DFT results

* Hf$_{4}$TiZrS$_{12}$, 2D slab: DFT (LDA) (remark: doubtful: it includes the strain energy of another functional's geometry) energy of mixing from ZrHf2S6 and TiHf2S6 as such sheets 2.481 meV/atom